DFT results

C16H12NiO12 in P-1 was studied in r2SCAN+rVV10, where its bulk modulus equals 31 GPa.
Within r2SCAN+U, Cr3 Ni1 O16 P4 in Pm is found to have a bulk modulus of 84 GPa.
Within r2SCAN, Cu1 Fe2 Pd1 Pt4 in P4mm is found to have a bulk modulus of 218 GPa.
Within r2SCAN+rVV10, Au1 Ca1 Sb1 Sr1 in F-43m is found to have a bulk modulus of 47 GPa.